First-principles data

Sn monomer at a close-packed step on Ir(100) by transition-state theory on RPBE with r2SCAN+rVV10's prefactor (remark: the same calculation in r2SCAN+rVV10 missed its lab check on barriers) -> rate per path of descending the step by a hop (25 °C) 0.0016 s⁻¹, rate per path of descending the step by a hop (100 °C) 1.8 s⁻¹, rate per path of descending the step by a hop (250 °C) 5500 s⁻¹, rate per path of descending the step by a hop (400 °C) 470000 s⁻¹